B-diniobium pentoxide, Mo substitutional on Nb
functional: HSE06
transition level above valence band (+1/0): 3.00 eV
transition level below conduction band (+1/0): 1.10 eV
transition level above valence band (0/-1): 3.57 eV
transition level below conduction band (0/-1): 0.53 eV
transition level above valence band (-1/-2): 3.58 eV
transition level below conduction band (-1/-2): 0.52 eV

trirutile magnesium ditantalate, (100) slab, outermost layer 3 O, subsurface MgTa₂, from the bulk band edges
functional: HSE06
ionization energy: 9.06 eV

Cu₂Cr₃GeS₈ (R3̄m, #166), (011̄2) slab, outermost layer Cu, subsurface CrGeS₄
functional: r2SCAN
work function: 5.61 eV

InGaZnO4 (P2/m), Hf on In's site next to W on In's site, an ordered alloy
functional: HSE06
remark: Hf_In–W_In(+4) may not be converged; shallow levels aren't counted
highest stable charge: 4 e

potassium germanyl phosphate (Pna2₁, #33), interstitial H atom
functional: DD-RSH-CAM
transition level above valence band (+1/-1): 6.23 eV
transition level below conduction band (+1/-1): 2.02 eV

TiRu7O16 (Immm), (100) surface, ending in 4 O over TiRu7O8
functional: r2SCAN
work function: 5.77 eV

potassium lanthanum ferrocyanide (P3̄1c, #163), (101̄2) slab, outermost layer N, subsurface N (out of C₂N), 2 C (out of C₂N) and N, from the bulk band edges
functional: HSE06
electron affinity: 1.59 eV

Ti0.938V0.062O2 (Pbca), random alloy
functional: HSE06
calculated band gap: 2.98 eV

DyPS₄ (I4₁/acd, #142), (101) slab, outermost layer 3 S, subsurface Dy₂S₂
functional: r2SCAN
surface energy: 0.27 J/m2

AuAsS (Pca2₁, #29), O substitutional on S, in the growth that favours it most
functional: r2SCAN+rVV10 with HSE06 band edges
formation energy with Fermi level at valence band top (charge 0): 1.23 eV
formation energy with Fermi level at valence band top (charge -1): 2.49 eV
formation energy with Fermi level at valence band top (charge -2): 3.16 eV

γ-TiCu (P4/nmm), (101) surface, ending in Ti over Ti and, on the other side, ending in Cu over Cu
functional: r2SCAN
mean surface energy: 2.30 J/m²
mean tensile surface stress averaged over directions: 2.0 N/m

Bi₄V₂O₁₁ (P1̄, #2), interstitial vanadium
functional: HSE06
transition level above valence band (+5/+1): 2.02 eV
transition level below conduction band (+5/+1): 1.28 eV

Cd₂Si₂AsP₃ (C2, #5), Si vacancy
functional: HSE06
remark: further charges may be stable
transition level above valence band (+2/+1): 0.57 eV
transition level below conduction band (+2/+1): 1.34 eV
transition level above valence band (+1/0): 0.67 eV
transition level below conduction band (+1/0): 1.24 eV
transition level above valence band (0/-2): 1.57 eV
transition level below conduction band (0/-2): 0.34 eV

α-gallium mononitride, Mg substitutional on Ga, in the growth that favours it most
functional: r2SCAN with HSE06 band edges
formation energy with Fermi level in mid gap: 0.82 eV

zinc diazide (P2₁/c, #14), C substitutional on N, site 4e at 0.41 0.57 0.82
functional: r2SCAN+rVV10 with HSE06 band edges
unpaired electrons (charge 0): 1
unpaired electrons (charge -1): 0.00

Zr₂Pt₂GaSb (I4̄2d, #122), Ga vacancy, in the growth that favours it most
functional: r2SCAN with HSE06 band edges
remark: further charges may be stable
formation energy with Fermi level in mid gap: 2.91 eV

antifluorite dirhodium phosphide, (100) slab, outermost layer a half layer of P, subsurface 2 Rh
functional: r2SCAN
tensile surface stress averaged over directions: 0.4 N/m

Ca2NiPtO6 (C2/m), (20-1) surface, ending in half a plane of Ni over 2 O, from the bulk band edges
functional: HSE06
electron affinity: 4.44 eV

BaGa₂Se₄ (Cccm, #66), (011) slab, outermost layer 2 Se, subsurface BaGa₂, from the bulk band edges
functional: HSE06
ionization energy: 6.41 eV

diamond cubic Si (Fd-3m), S on Si's site next to interstitial Ni
functional: HSE06
net spin moment (charge +2): 0 μB
net spin moment (charge +1): 1 μB
net spin moment (charge 0): 0 μB

Bi₂GeO₅ (Cmc2₁, #36), Pb substitutional on Bi
functional: r2SCAN with HSE06 band edges
remark: further charges may be stable
transition level above valence band (+1/-1): 1.17 eV
transition level below conduction band (+1/-1): 2.60 eV

CuMnFeS4 (P4122), (100) surface, ending in half a plane of S over half a plane of Mn, half a plane of S and Cu2MnFeS4
functional: r2SCAN
work function: 5.44 eV

Sr2Mg17 (P63/mmc), (10-10) surface, ending in half a plane of Mg over SrMg6
functional: r2SCAN
work function: 3.51 eV

LaNiBi (F4̄3m, #216), (110) slab, outermost layer LaNiBi, subsurface LaNiBi, from the bulk band edges
functional: HSE06
ionization energy: 3.52 eV